{"formula": "monoclinic NiCo₃Zr₄Si₄", "sg": "Pm, monoclinic", "case": "under +2.25% shear between [010] and [001]", "xc": "PET-MAD-S 1.6 (machine-learned potential)", "energy relative to the unstrained cell [meV/atom]": 2.391, "shear stress [GPa]": 2.330}